Computed values

BeH(BH$_{4}$) (I2$_{1}$2$_{1}$2$_{1}$)
functional: r²SCAN
total releasable H$_{2}$ content by weight: 20.27 %

NaGaH$_{4}$ (P2$_{1}$/c)
functional: r²SCAN
total releasable H$_{2}$ content by weight: 4.17 %